DFT results

Calculations on the (101) facet of Ba2Cu3BiO6 (P4/mmm) (film 11.0 angstroms in thickness) with LDA yield a work function φ of 3.81 eV.

With mBEEF, we obtain for the (100) facet of BaMgS2 (Pmmn) (film 12.5 angstroms in thickness) (remark: doubtful: it includes the strain energy of another functional's geometry) an E_surf of 0.60 J/m^2.

Calculations on the (110) facet of β-cobalt pyroarsenate (film 5.0 angstroms in thickness) with HISS yield a magnetic moment per atom of 0.55 μ_B/atom.

With r2SCAN, we obtain for a Pb dopant on a Fe site (Pb_Fe) in L12 Fe3Ga (1/24 substitution) a DOS within ~0.4 eV of E_F of 0.494 states/eV per atom, a spin polarization near the Fermi level of -27.90 %, a total spin magnetic moment of the cell of 57.52 Bohr magnetons and a maximum local spin moment of 2.701 Bohr magnetons.

With r2SCAN, we obtain for the (001) facet of Zr4CuSe4S4 (F-43m) (film 5.2 angstroms in thickness) a DOS within ~0.2 eV of E_F of 0.462 states/eV per atom.

Calculations on FeIr3Ag2Rh10 (Pmm2) (pair in the close arrangement) with PET-OMat-S (machine-learned potential) yield a pair binding energy (negative = bound) of -0.271 eV.

With PBEsol, we obtain for the (11-20) facet of Hf2GaC (P63/mmc) (film 4.9 angstroms in thickness) a work function φ of 3.65 eV.

With r2SCAN, we obtain for the (001) surface of PtPS (P213) (8.7 Å film) an E_surf of 0.40 J/m^2.

With PBEsol, we obtain for the (10-11) surface of KSnF3 (R-3) (5.3 Å film) an electron affinity of 1.52 eV.

With r2SCAN, we obtain for Cd2HgSe3 (I-4m2) a lattice constant a of 4.356 Å and a cell parameter along the c axis of 18.44 Å.

Calculations on the (10-10) facet of Y3MnAl3Si2 (P-62m) (film 11.8 angstroms in thickness) with HSE06 (remark: not the ground state) yield a theoretical electronic band gap of 0.00 eV.

Calculations on Mn3NiSe6 (R-3) with PBEsol yield a DOS within ~0.4 eV of E_F of 0.681 states/eV per atom, a spin polarization near the Fermi level of -14.96 %, a maximum local spin moment of 2.813 Bohr magnetons and a mixing enthalpy with respect to R-3 Ni2Se3 and R-3 Mn2Se3 of -14.59 meV per atom.

With r2SCAN, we obtain for NiPtS2 (I4122) a V/N of 17.2 Å3/atom.

Calculations on a Na dopant on a W site (Na_W) in WRh3 (P63/mmc) (1/6 substitution) with r2SCAN yield a lattice constant a of 5.457 Å, a cell parameter along the c axis of 4.371 Å, an average of the 12 shortest interatomic distances from the doping site of 2.755 Å and a ΔV_atom/V_atom of 0.358 %.

Calculations on a Nb dopant on a Mo site (Nb_Mo) in β-molybdenum digermanide (I4/mmm) (1/9 substitution) with r²SCAN+rVV10 yield a substitutional energy of -0.39 eV.

Calculations on the (10-10) surface of La6RhSn2 (P-62m) (22.0 Å film) with HSE06 yield a theoretical electronic band gap of 0.00 eV.